According to hybrid DFT (HSE06), RhPdZnGa (110) (P4mm) (t_film = 10.7 Å) has a N(E) within ~0.2 eV of EF of 0.267 states/eV per atom.